DFT results

kagome iron germanide by HSE06 → DOS near EF (about ±0.2 eV) 0.302 states/eV per atom, degree of spin polarisation around EF -8.54 %, highest spin magnetic moment among all atomic sites 2.916 Bohr magnetons; vs experiment: ordered moment = 1.67 μB (hexagonal, for Fe, 4.2 K)
calcium cobalt oxide (Ca2CoO3) [Immm] by BEEF-vdW → DOS near EF (about ±0.2 eV) 0.474 states/eV per atom, degree of spin polarisation around EF -65.67 %, highest spin magnetic moment among all atomic sites 1.216 Bohr magnetons
Gd2BiO2 [I4/mmm], +1% uniaxial strain along [001], other dimensions held by PBEsol+U → DOS near EF (about ±0.2 eV) 0.125 states/eV per atom, degree of spin polarisation around EF -0.81 %, highest spin magnetic moment among all atomic sites 6.856 Bohr magnetons
Sr-La-Cu-In compound SrLaCuIn [F-43m] by r2SCAN+SOC → DOS near EF (about ±0.2 eV) 0.715 states/eV per atom, Fermi velocity averaged over the Fermi surface 4.170 10⁵ m/s
zirconium vanadium nitride (ZrVN2) [Pmma] by r2SCAN+D3(BJ) → DOS near EF (about ±0.2 eV) 0.347 states/eV per atom, degree of spin polarisation around EF 9.76 %, highest spin magnetic moment among all atomic sites 1.049 Bohr magnetons
Sc-Ni-Cu-Zn compound ScNiCuZn [F-43m] by r2SCAN-L → DOS near EF (about ±0.2 eV) 0.585 states/eV per atom, Fermi velocity averaged over the Fermi surface 5.266 10⁵ m/s
barium silver gold antimonide (Ba2AgAu4Sb3) [P-4m2] by r2SCAN+SOC → DOS near EF (about ±0.2 eV) 0.272 states/eV per atom
In7Zn2 [P-31m], on the lattice of In7Pb2 by PBEsol (remark: doubtful) → DOS near EF (about ±0.2 eV) 0.561 states/eV per atom
Pt-Pd compound Pt5Pd3 [R-3m] by MS0 → DOS near EF (about ±0.2 eV) 1.675 states/eV per atom
ReB3 (rhenium triboride) [R-3m] by r2SCAN → DOS near EF (about ±0.2 eV) 0.325 states/eV per atom
La-In-Ga-Al compound La2InGa3Al4 [Amm2], +1.6% uniaxial strain parallel to [001] by PBEsol+SOC → DOS near EF (about ±0.2 eV) 0.507 states/eV per atom
Ti-Ir-Au compound TiIr2Au [P4/mmm] by r2SCAN → DOS near EF (about ±0.2 eV) 0.657 states/eV per atom, Fermi velocity averaged over the Fermi surface 3.697 10⁵ m/s, free-carrier plasma energy averaged over all directions 4.505 eV, Drude ħω_p (ab-plane component) 4.674 eV, free-carrier plasma energy in the c direction 4.146 eV, direction-averaged ρλ 10.74 10⁻¹⁶ Ω m²
tin lead silicide (Sn4PbSi3) [R3m], cell parameters taken from Sn4GeSi3 by BEEF-vdW → DOS near EF (about ±0.2 eV) 0.160 states/eV per atom
W-Ni-Zn compound WNi3Zn2 [P4/mmm] by HSE06 → DOS near EF (about ±0.2 eV) 0.388 states/eV per atom, arithmetic mean of the Voigt and Reuss shear moduli 90.26 GPa, Hill Young's modulus EH 232.9 GPa, elastic stiffness coefficient c11 340.8 GPa, elastic stiffness coefficient c12 102.4 GPa, elastic stiffness coefficient c13 141.3 GPa
Zr-W compound Zr4W [I4/m], cell parameters taken from Ta4W by r2SCAN → DOS near EF (about ±0.2 eV) 1.031 states/eV per atom
Li-In compound Li2In [I4/mmm] by PBEsol → DOS near EF (about ±0.2 eV) 0.253 states/eV per atom, Fermi velocity averaged over the Fermi surface 10.17 10⁵ m/s, free-carrier plasma energy averaged over all directions 6.748 eV, Drude ħω_p (ab-plane component) 7.883 eV, free-carrier plasma energy in the c direction 3.510 eV, direction-averaged ρλ 11.93 10⁻¹⁶ Ω m²
Pt-Pd-Ga compound PtPd2Ga [P4/mmm] by HSE06 → DOS near EF (about ±0.2 eV) 0.577 states/eV per atom, Fermi velocity averaged over the Fermi surface 4.410 10⁵ m/s, arithmetic mean of the Voigt and Reuss shear moduli 54.50 GPa, Hill Young's modulus EH 149.4 GPa, elastic stiffness coefficient c11 233.9 GPa, elastic stiffness coefficient c12 165.3 GPa
VWCo2Sb2 [P-4m2] by optB86b-vdW+SOC → DOS near EF (about ±0.2 eV) 1.010 states/eV per atom, highest spin magnetic moment among all atomic sites 2.027 Bohr magnetons, largest magnitude of the atomic orbital moment μL 0.065 Bohr magnetons
Hf-Cu-Ga compound HfCuGa [Immm] by r2SCAN+SOC → DOS near EF (about ±0.2 eV) 0.580 states/eV per atom
calcium niobium boride (CaNbB4) [P6/mmm] by r2SCAN → DOS near EF (about ±0.2 eV) 0.314 states/eV per atom, free-carrier plasma energy averaged over all directions 4.528 eV, Drude ħω_p (ab-plane component) 5.023 eV, free-carrier plasma energy in the c direction 3.323 eV, direction-averaged ρλ 12.69 10⁻¹⁶ Ω m², ρλ perpendicular to the c-axis 10.85 10⁻¹⁶ Ω m²
hafnium gallium carbide (Hf6Ga2C) [P4/mmm] by PBEsol+SOC → DOS near EF (about ±0.2 eV) 0.781 states/eV per atom
Mg-Ti-Cu-Zn compound MgTiCuZn [F-43m], pressurized to 5 GPa by PBEsol → DOS near EF (about ±0.2 eV) 0.511 states/eV per atom, Fermi velocity averaged over the Fermi surface 4.247 10⁵ m/s
TiAgCu [I4mm] by AM05 → DOS near EF (about ±0.2 eV) 0.763 states/eV per atom, Fermi velocity averaged over the Fermi surface 1.673 10⁵ m/s, highest spin magnetic moment among all atomic sites 0.028 Bohr magnetons
molybdenum boride (Mo2B3) [Imm2] by PBEsol → DOS near EF (about ±0.2 eV) 0.326 states/eV per atom, arithmetic mean of the Voigt and Reuss shear moduli 218.1 GPa, Hill Young's modulus EH 531.5 GPa, isotropic Poisson ratio (VRH) 0.219, longitudinal wave speed cL in a polycrystal 8.810 km s⁻¹, transverse acoustic velocity vT in polycrystalline form 5.287 km s⁻¹